Formula; Space group; Functional; Remark; Result
VTi₃C₄; I4/mmm; r2SCAN; metallic, and in good metals electrons carry most of the heat; "Wiedemann–Franz estimate of κ_e at T = 300 K 24 W m-1 K-1; bulk modulus divided by modulus of rigidity 1.35; longitudinal wave speed c_L 10.4 km s⁻¹; transverse elastic wave velocity v_t 6.32 km s⁻¹; average sound velocity 6.98 km s⁻¹; Debye temp. 971 K; lower limit of lattice thermal conductivity 2.8 W m-1 K-1"
AlGeSe; R3̄m; r2SCAN+rVV10; -; E_f -0.58 eV/atom
CaMg2Br6; C2/m; r2SCAN + spin-orbit coupling; -; r2SCAN-calculated gap including spin-orbit effects 4.81 eV
Sc2Br2Cl; C2/m; r2SCAN+rVV10; -; "chlorine electric field gradient (V_zz) 2.26 ×10²¹ V/m²; (V_xx − V_yy)/V_zz at the Cl site 0.80; modulus of the chlorine nuclear quadrupole coupling e²Qq/h 4.47 MHz; max. NQR freq. (Cl) 2.46 MHz"